Calculated properties

formula  system  method  remark  In 1s XPS binding energy shift (initial-state approximation) referenced to the mean of all In sites in the defect-free film [eV]  initial-state In 1s core-level binding energy shift relative to the same atom in the defect-free structure [eV]
amorphous In-Ga-O with In:Ga = 3:1  In atom (bonded to 5 O; 3.83 Å from the defect) at an O vacancy (charge +2; the missing O was bonded to 3 In and 1 Ga; nearest metals Ga at 2.0 Å, In at 2.3 Å, In at 2.7 Å, In at 2.8 Å and In at 3.1 Å)  DFT (r2SCAN)  not checked against measurements; a learned potential made the glass; without the cell's charged background, about 0.2 eV higher per unit of positive charge; with the core hole its sign may differ  0.66  0.27
amorphous In2O3  In atom (neighbours O at 2.05, 2.12, 2.16, 2.18 and 2.20 Å; nearest metal In at 3.17 Å; 2.13 Å from the defect) at an O vacancy (charge +2; the missing O was bonded to 4 In; nearest metals In at 2.1 Å, In at 2.1 Å, In at 2.6 Å, In at 3.0 Å and In at 3.5 Å)  DFT (r2SCAN)  not checked against measurements; a learned potential made the glass; without the cell's charged background, about 0.2 eV higher per unit of positive charge; with the core hole its sign may differ  0.22  0.43
amorphous In-Zn-O with In:Zn = 5:1  In atom (bonded to 6 O; 3.86 Å from the defect) at interstitial H (charge -1; as a hydroxyl; nearest metals Zn at 2.5 Å, Zn at 2.6 Å, In at 2.7 Å, In at 2.7 Å and In at 2.8 Å)  DFT (r2SCAN)  not checked against measurements; a learned potential made the glass; it may ionize in a larger cell; metals trap two of the electrons, and in HSE06 such forms are almost never as stable as charge +1; without the cell's charged background, about 0.2 eV higher per unit of positive charge; with the core hole its sign may differ  0.00  0.10
amorphous In-Ga-O with In:Ga = 2:1  In atom (bonded to 6 O; 3.32 Å from the defect) at interstitial H (charge -1; as H on metal; nearest metals Ga at 1.8 Å, In at 1.9 Å, Ga at 2.5 Å, Ga at 2.9 Å and Ga at 3.1 Å)  DFT (r2SCAN)  not checked against measurements; a learned potential made the glass; usually not the lowest form at this charge; without the cell's charged background, about 0.2 eV higher per unit of positive charge; with the core hole its sign may differ  0.69  0.07
amorphous In-Ga-Zn oxide (In:Ga:Zn = 10:1:1)  In atom (bonded to 5 O; 3.11 Å from the defect) at an O vacancy with one H 2.1 Å away (charge -1; as H on metal; the missing O was bonded to 3 In and 1 Zn; the metals nearest to the vacant site are In at 1.6 Å, In at 1.8 Å, Zn at 2.4 Å, In at 2.8 Å and In at 3.5 Å)  DFT (r2SCAN)  not checked against measurements; a learned potential made the glass; it may ionize in a larger cell; metals trap two of the electrons, and in HSE06 such forms are almost never as stable as charge +1; without the cell's charged background, about 0.2 eV higher per unit of positive charge; with the core hole its sign may differ  0.24  0.42
amorphous In-Zn-O with In:Zn = 2:1  In atom (bonded to 6 O; 4.00 Å from the defect) at an O vacancy (charge +2; the missing O was bonded to 3 In; nearest metals In at 2.0 Å, In at 2.5 Å, In at 3.4 Å, In at 3.5 Å and In at 3.7 Å)  DFT (r2SCAN)  not checked against measurements; a learned potential made the glass; without the cell's charged background, about 0.2 eV higher per unit of positive charge; with the core hole its sign may differ  -0.19  -0.03
a-In–Ga–Zn–O with cation ratio In:Ga:Zn = 3:2:1  In atom (bonded to 6 O; 3.69 Å from the defect) at an O vacancy holding one H (charge +1; as H on metal; the missing O was bonded to 1 In, 2 Ga and 1 Zn; nearest metals Ga at 1.9 Å, In at 2.4 Å, Zn at 2.5 Å, Ga at 2.6 Å and Ga at 3.5 Å)  DFT (r2SCAN)  not checked against measurements; a learned potential made the glass; without the cell's charged background, about 0.2 eV higher per unit of positive charge; with the core hole its sign may differ  0.66  0.15
a-InGaZnO₄  In atom (bonded to 6 O; 3.96 Å from the defect) at an O vacancy (charge +2; the missing O was bonded to 4 Zn; nearest metals Zn at 2.3 Å, Zn at 2.4 Å, Zn at 2.4 Å, Zn at 3.3 Å and Zn at 3.4 Å)  DFT (r2SCAN)  not checked against measurements; a learned potential made the glass; without the cell's charged background, about 0.2 eV higher per unit of positive charge; with the core hole its sign may differ  -0.20  0.06